Simulation summary

At the SevenNet-0 (machine-learned potential) level, HgK$_{2}$SiTe$_{4}$ (P4$_{2}$/mcm) (P-42m order with 0% unlike pairs) shows a bulk modulus of 16 GPa.